Simulation summary

Q: What does WC give for a nanosheet of Nb2Pt2Se3STe4 (remark: doubtful: it includes the strain energy of another functional's geometry)?
A: The mixing enthalpy ΔH_mix with respect to NbPtSe2Te2 and NbPtS2Te2 in the same 2D structure is 1.445 meV per atom.